formula & space group & system & theory & electron affinity χ [eV] \\
\hline
ordered HfS$_{1.5}$Se$_{0.5}$ & - & two-dimensional structure & SCAN & 5.03 \\
PdS2 & - & sheet & DFT-r2SCAN & 4.35 \\
LiBGeO$_4$ & No. 82 & (100)-oriented surface, thickness t = 9.1 Å & HSE06@PBE & 3.49 \\
PbSnSTe & No. 160 & (11$\bar{2}$0)-oriented surface, thickness t = 6.5 Å & DFT-HSE06 & 3.88 \\